DFT results

r²SCAN run on Lu₃B₂N₄ (Immm, orthorhombic) finished: net moment = 0.0 μB/atom
r²SCAN run on La₅LuGe₂ (Amm2, orthorhombic) finished: net moment = 0.0 μB/atom
r²SCAN run on K₄Li₅Au (I4/mmm, tetragonal) finished: net moment = 0.0 μB/atom
rev-vdW-DF2 run on TlF (I41/amd) finished: net moment = 0.0 μB/atom
optB86b-vdW run on TaSeS (P3m1) finished: net moment = 0.0 μB/atom
r²SCAN run on NaMgIn2 (P4/nmm) finished: net moment = 0.0 μB/atom
r2SCAN+rVV10 run on RbIrTe₂ (R3̄m, rhombohedral) finished: net moment = 0.0 μB/atom
GGA-PBEsol run on SrAu₂Zn₃ (P6/mmm, hexagonal) finished: net moment = 0.0 μB/atom
r²SCAN run on GaGeSiAs (R3m) finished: net moment = 0.0 μB/atom
r²SCAN run on defect stannite ZnGa₂Se₄ (I4̄2m, tetragonal) finished: net moment = 0.0 μB/atom
r²SCAN run on MoGaB (I4₁/amd, tetragonal) finished: net moment = 0.0 μB/atom
r²SCAN run on YCoSi (Pnma) finished: net moment = 0.0 μB/atom
r²SCAN run on YPd₃Be₂ (P6/mmm, hexagonal) finished: net moment = 0.0 μB/atom
r2SCAN+D4 run on Hf(CN₂)₂ (P2/m, monoclinic) finished: net moment = 0.0 μB/atom
r2SCAN+rVV10 run on TlCu₂Se₂ (I4/mmm, tetragonal) finished: net moment = 0.0 μB/atom
r²SCAN run on CsLi₂PS₄ (I4̄2m, tetragonal) finished: net moment = 0.0 μB/atom